Simulation summary

Si₂GeSn [P3m1] (under 1 GPa) was studied in DFT (PBE), where its lattice constant a equals 4.090 Å, its lattice constant c equals 6.757 Å, its density equals 4.198 g/cm³, its mean distance to the nearest neighbour equals 2.440 Å, its shortest distance from Si to its first shell of neighbours equals 2.365 Å and its longest distance from Si to its first shell of neighbours equals 2.553 Å.

Within DFT (PBE), TaNbP₂ [Cm] (under 12 GPa) is found to have a lattice constant a of 11.62 Å, a lattice constant b of 3.285 Å, a lattice constant c of 6.591 Å, a density of 9.243 g/cm³, a mean distance to the nearest neighbour of 2.491 Å and a shortest distance from Nb to its first shell of neighbours of 2.488 Å.

Within DFT (PBE), wurtzite MgTe (biaxial ε∥ = -0.5%, (0001) plane) is found to have a lattice constant a of 4.585 Å, a lattice constant c of 7.533 Å, a density of 3.679 g/cm³, a mean distance to the nearest neighbour of 2.810 Å, a shortest distance from Mg to its first shell of neighbours of 2.810 Å and a longest distance from Mg to its first shell of neighbours of 2.822 Å. Experiment gives unstrained MgTe (wurtzite, P63mc) a = 4.53, c = 7.35 Å and a density of 3.85 g/cm³.

Within DFT (PBEsol), CoNi₂Sn₆ [I4/mmm] (biaxial ε∥ = -1.6%, (001) plane) is found to have a lattice constant a of 4.290 Å, a lattice constant c of 18.76 Å, a density of 8.550 g/cm³, a mean distance to the nearest neighbour of 2.644 Å, a shortest distance from Sn to its first shell of neighbours of 2.639 Å and a longest distance from Sn to its first shell of neighbours of 3.152 Å.